First-principles data

1. otherwise H-covered Si(110), reaction Si2H6(g) → Si2H5* + H* (dissociative adsorption) at two top atoms that surface each other across a trough (bare Si and bare Si), 1.25 nm² cell: rev-vdW-DF2//r2SCAN+rVV10 (remark: not checked against measurements) adsorption energy before reaction, E(adsorbed) − E(separated) -0.28 eV, energy of the product relative to the separated reactants -2.45 eV
2. α-cristobalite SiO2(101) with 4.9 single silanols per nm², reaction O-SiH(NMe2)2* + NH2 → O-Si(NMe2)2* + NH3 (hydrogen abstraction by a radical; following O-H* + SiH(NMe2)3 → O-SiH(NMe2)2* + HNMe2; the grafted Si is bonded to one O of the surface), 1.63 nm² cell: HSE06-D3(BJ)//r2SCAN+rVV10 with a CCSD(T) cluster correction (remark: not checked against measurements; no other adsorption site was searched) E(pre-reaction complex) − E(surface) − E(gas-phase reactant) -0.28 eV